Calculated properties

Within r²SCAN, a neutral Sc-on-Y antisite (site 1 of 3) in Y5Sc3Sb8 in R-3m (32-atom cell) is found to have a theoretical E_LUMO − E_HOMO of 0.000 eV.
Palladium substituting for nickel (16-fold site) in UNi5 in No. 216 (1 in 20) was studied in LDA, where its theoretical E_LUMO − E_HOMO equals 0.000 eV.
Within HSE, Ag4Hg2Ge2PS7 in Imm2 (close pair) is found to have a theoretical E_LUMO − E_HOMO of 0.000 eV.
Silicon substituting for gallium (site 1 of 5) in InGa5PSb5 in No. 156 (1 in 20) was studied in HSE, where its theoretical E_LUMO − E_HOMO equals 0.000 eV.
Within HSE, Br substituting for Ge in pyrite-type GeN2 in Pa-3 (1 in 8) is found to have a theoretical E_LUMO − E_HOMO of 0.732 eV, a net spin magnetic moment per cell of 1 μ_B and a maximum site-projected spin moment of 0.269 μ_B.
Pb substituting for Ti in Ti3Al in P63/mmc (16.7% Pb) was studied in r²SCAN, where its theoretical E_LUMO − E_HOMO equals 0.000 eV.
Within AM05, a neutral indium monovacancy (site 3 of 4) in In4Al3P5Sb2 in No. 8 (42-atom cell) (remark: doubtful: the moment doesn't fit the electron count, so bands are partly filled on this k-mesh) is found to have a theoretical E_LUMO − E_HOMO of 0.000 eV.
Within evGW0@r2SCAN, a neutral iodine monovacancy (site 2 of 2) in ZrS2I2 in No. 2 (30-atom cell) is found to have a theoretical E_LUMO − E_HOMO of 1.272 eV.
Silver substituting for copper in SrCu2B2O6 in No. 140 (1 in 8) was studied in HSE (remark: not the ground state), where its theoretical E_LUMO − E_HOMO equals 2.364 eV, its net spin magnetic moment per cell equals 5.997 μ_B and its maximum site-projected spin moment equals 0.711 μ_B.
Arsenic substituting for germanium in Y8CGe3Te4 in No. 166 (1 in 6) was studied in SCAN+rVV10, where its theoretical E_LUMO − E_HOMO equals 0.000 eV.
Within vdW-DF2, magnesium substituting for indium (site 2 of 3) in In3PAs2 in No. 4 (1 in 12) is found to have a theoretical E_LUMO − E_HOMO of 0.000 eV.
Within BEEF-vdW, a neutral nitrogen monovacancy (next to 1 Al and 3 Ga) in Ga4Al3N3P4 in No. 8 (42-atom cell) is found to have a theoretical E_LUMO − E_HOMO of 0.000 eV.
Within mBEEF, LaScNiS3 in No. 11 is found to have a theoretical E_LUMO − E_HOMO of 0.000 eV.
A neutral Ge-on-Se antisite (site 2 of 4) in Sc2GeSe4 in R3m (28-atom cell) was studied in r2SCAN+rVV10, where its theoretical E_LUMO − E_HOMO equals 0.000 eV.
The neutral cadmium self-interstitial in CdZn3O4 in No. 4 (32-atom cell) was studied in HSE, where its theoretical E_LUMO − E_HOMO equals 0.869 eV.
Gallium substituting for nickel in La2NiPtO6 in No. 12 (1 in 4) was studied in HSE (remark: not the ground state; doubtful: the k-mesh, or the interpolation on it, may be too coarse), where its theoretical E_LUMO − E_HOMO equals 0.164 eV.
Within rev-vdW-DF2, gold substituting for mercury (site 2 of 2) in SnHg3Se4 in No. 121 (1 in 12) is found to have a theoretical E_LUMO − E_HOMO of 0.000 eV.
Tin substituting for arsenic in GaAl3P2As2 in No. 38 (1 in 8) was studied in DD-r2SCANH, where its theoretical E_LUMO − E_HOMO equals 0.000 eV.
Within rVV10, phosphorus substituting for sulfur in NiN2S2 in No. 12 (25% P) is found to have a theoretical E_LUMO − E_HOMO of 0.000 eV.
Within r²SCAN, a neutral Ga vacancy (site 1 of 6) in InGa6As7 in R3m (42-atom cell) is found to have a theoretical E_LUMO − E_HOMO of 0.000 eV and a theoretical maximum gap around the Fermi energy of 0.260 eV.
Within r²SCAN, a neutral indium monovacancy (site 2 of 4) in In4Ga2P5As in No. 6 (24-atom cell) (remark: doubtful: the moment doesn't fit the electron count, so bands are partly filled on this k-mesh) is found to have a theoretical E_LUMO − E_HOMO of 0.000 eV.
Within vdW-DF2, tellurium substituting for tantalum in tantalum pentoxide (Ta2O5) in No. 65 (25% Te) is found to have a theoretical E_LUMO − E_HOMO of 0.000 eV.
Bismuth substituting for tellurium in Cd3ZnSe2Te2 in No. 38 (1 in 8) was studied in HSE, where its theoretical E_LUMO − E_HOMO equals 0.000 eV.
Thallium substituting for cadmium (site 2 of 4) in Cd4S3Te in No. 6 (1 in 16) was studied in DD-RSH-CAM, where its theoretical E_LUMO − E_HOMO equals 0.643 eV, its net spin magnetic moment per cell equals 1 μ_B and its maximum site-projected spin moment equals 0.216 μ_B.
Within HISS, arsenic substituting for oxygen (4-fold site) in cubic indium germanate (1 in 28) is found to have a theoretical E_LUMO − E_HOMO of 1.830 eV, a net spin magnetic moment per cell of 1 μ_B and a maximum site-projected spin moment of 0.337 μ_B.
Within GGA-PBEsol, a neutral oxygen monovacancy (4-fold site) in ScNiAlO4 in No. 74 (28-atom cell) (remark: not the ground state) is found to have a theoretical E_LUMO − E_HOMO of 0.000 eV.
Within r²SCAN, cobalt substituting for zinc in kesterite-type Cu2ZnGeTe4 (1 in 4) is found to have a theoretical E_LUMO − E_HOMO of 0.000 eV.
InGa3P2Sb2 in R3m was studied in SCAN+rVV10, where its theoretical E_LUMO − E_HOMO equals 0.000 eV.
Within HISS, the neutral rubidium self-interstitial in Rb2SeCl6 in No. 225 (36-atom cell) is found to have a theoretical E_LUMO − E_HOMO of 1.926 eV, a net spin magnetic moment per cell of 1 μ_B and a maximum site-projected spin moment of 0.464 μ_B.
Sn substituting for In (site 4 of 5) in In5GaP2Sb4 in Pmm2 (1 in 10) was studied in r²SCAN, where its theoretical E_LUMO − E_HOMO equals 0.000 eV.
Within GGA-PBEsol, bismuth substituting for sulfur (site 1 of 5) in Pb5ZnS5Te in No. 8 (1 in 10) (remark: doubtful: it relaxed to a cell whose proportions differ from the given one's by over 8%) is found to have a theoretical E_LUMO − E_HOMO of 0.000 eV.
Within HSE, vanadium substituting for titanium (site 2 of 2) in bismuth tetratitanate (Bi2Ti4O11) in No. 12 (1 in 8) is found to have a theoretical E_LUMO − E_HOMO of 2.691 eV, a net spin magnetic moment per cell of 1 μ_B and a maximum site-projected spin moment of 0.760 μ_B.